Calculated properties

With hybrid DFT (HSE06), we obtain for Cs4RbCuO2Te in P4/mmm (+2.25% shear strain between [110] and [001]) a mean distance to the nearest neighbour of 2.688 Å, a shortest distance from Cu to its first shell of neighbours of 1.799 Å and a longest distance from Cu to its first shell of neighbours of 1.799 Å.

Calculations on TlScF6 in R-3 (+3.6% uniaxial strain along [0001], other dimensions held) with DFT (r2SCAN) yield a mean distance to the nearest neighbour of 2.043 Å, a shortest distance from F to its first shell of neighbours of 2.024 Å and a longest distance from F to its first shell of neighbours of 2.171 Å.

Calculations on cubic magnesium copper boride (MgCu3B) in Pm-3m (on the lattice of MgNi3B) with DFT (r2SCAN) yield a mean distance to the nearest neighbour of 2.071 Å and a mean distance from the Cu site to its 2 nearest neighbours of 1.913 Å.

Calculations on tetragonal intermetallic Sc3Ni2Zn in P4/mmm (+2.4% biaxial strain in the (100) plane, other dimensions held) with DFT (PBEsol) yield a mean distance to the nearest neighbour of 2.768 Å, a shortest distance from Zn to its first shell of neighbours of 2.908 Å and a longest distance from Zn to its first shell of neighbours of 3.320 Å.

Calculations on hexagonal lanthanum copper antimonide (LaCuSb) in P6_3mc (on the lattice of LaPtSb) with DFT (r2SCAN) yield a mean distance to the nearest neighbour of 2.888 Å and a mean distance from the Cu site to its 3 nearest neighbours of 2.642 Å.

Calculations on trigonal Cd3Zn3S2Se4 in P3m1 (+1.6% uniaxial strain along [1-100], other dimensions held) with hybrid DFT (HSE06) yield a mean distance to the nearest neighbour of 2.491 Å, a shortest distance from Cd to its first shell of neighbours of 2.544 Å and a longest distance from Cd to its first shell of neighbours of 2.668 Å.

With DFT (r2SCAN), we obtain for Ru2GaAl in Fm-3m (on the lattice of Co2GaAl) a mean distance to the nearest neighbour of 2.452 Å and a mean distance from the Ru site to its 8 nearest neighbours of 2.452 Å.

Calculations on KGaH2 in Cmcm with hybrid DFT (HSE06) (remark: doubtful: two programs disagree under PBEsol) yield a mean distance to the nearest neighbour of 1.917 Å and a mean distance from Ga to its 2 nearest neighbours of 1.653 Å.